## Al₂Au₃PdZr₂ (space group No. 156)
EAM (force field) results
shear modulus (Hill average): 14.05 GPa
Young's modulus (Hill average): 40.25 GPa
elastic constant C11: 108.3 GPa
elastic constant C12: 96.85 GPa
elastic constant C13: 77.68 GPa
elastic constant C33: 179.0 GPa